{"compound": "scheelite-type barium molybdate(VI)", "space_group": "I4_1/a", "method": "RPBE", "isotropic shear modulus [GPa]": 19.0, "isotropic Young's modulus [GPa]": 50.1, "isotropic Poisson's ratio": 0.317, "elastic constant C11 [GPa]": 75.0, "elastic constant C12 [GPa]": 35.7, "elastic constant C13 [GPa]": 32.1}